First-principles data

Crystal	Symmetry	System	Method	Result
CuI	P4/nmm	sheet, 5 layers	GLLB-SC	conduction-band effective mass 0.25 m_e
GeCr2SiTe6	#146	-	HSEsol	magnetization M 0.60 μB per atom
Th2O2SeS	#99	-	r²SCAN	highest Γ-point phonon frequency of the simulation cell 506.2 cm-1; ThOSe–ThOS mixing energy (P4/nmm endmembers as reference) 10.11 meV/atom
NiZnGaBi	#156	-	RPBE	electronic DOS in a window of about ±0.2 eV centered on the Fermi energy 0.367 states/eV per atom; average v_F 8.252 10⁵ m/s
NbWGeSi3	#38	neutral germanium-on-tungsten antisite (GeW), 36-atom host supercell	GGA-PBEsol	avg. 1NN radial relaxation around the defect (+ outward, − inward) 0.090 Å; maximum host-atom displacement Δr_max 0.108 Å
Ga3AlAs4(11-20) surface	#156	6.0 Å thick	GGA-PBEsol	ionization energy 5.38 eV
RuPt4	-	(001) film, about 14 Å thick ({110} on the underlying cubic axes), with Pd for the outermost Pt	GGA-PBE	electronic DOS in a window of about ±0.2 eV centered on the Fermi energy 1.141 states/eV per atom
Mo4S4SeTe3	#156	-	r2SCAN+D3(BJ)	theoretical energy gap between occupied and unoccupied states 0.059 eV